Computed values

Task: estimate the r²SCAN+rVV10 result for amorphous La0.58Hf0.33Al0.09O1.665 (remark: a learned potential made the glass).
Answer: mass per unit volume 6.998 g/cc, modulus of elasticity in tension 100.261 GPa, average cation CN 6.321, average nearest-neighbor bond length 2.316 Å and formation energy relative to the pure elements -3.710 eV atom⁻¹

Q: What does r²SCAN+rVV10 give for amorphous Ti0.88Sr0.12O1.88 (remark: a learned potential made the glass)?
A: The high-frequency dielectric constant is 5.25 and the static dielectric constant κ is 29.3.